tantalum metal (space group Im-3m), N diffusing interstitially by RPBE + harmonic transition-state theory on rescaled r2SCAN geometries and vibrations (remark: the same calculation in r2SCAN missed its lab check on diffusivities) -> log₁₀[D(100 °C)/(m² s⁻¹)] -24.9, log₁₀[D(400 °C)/(m² s⁻¹)] -16.7, log₁₀[D(800 °C)/(m² s⁻¹)] -13.0, apparent activation energy of the diffusion coefficient at 400 °C 1.35 eV, log10 D0 (D0 in m²/s, T = 400 °C) -6.6
moly disilicide (space group I4/mmm), F diffusing interstitially, direction of maximum diffusivity, which lies in the (001) plane by PBEsol + harmonic transition-state theory on rescaled r2SCAN geometries and vibrations (remark: not checked against measurements; most of the impurity would be trapped at vacancies, so a measured diffusivity would be lower) -> log₁₀[D(100 °C)/(m² s⁻¹)] -11.5, log₁₀[D(400 °C)/(m² s⁻¹)] -9.3, log₁₀[D(800 °C)/(m² s⁻¹)] -8.3, apparent activation energy of the diffusion coefficient at 400 °C 0.36 eV, log10 D0 (D0 in m²/s, T = 400 °C) -6.7